We ran r²SCAN on cleavage on the (001) plane of NiAl3 (space group Pnma) (cementite-type structure, axes c < a < b, cut between atomic planes 1.10 Å apart, with Al outermost on both sides) and found that its broken-bond density is 41.6 per nm² and its constrained (uniaxial-strain) modulus M normal to the plane is 201 GPa.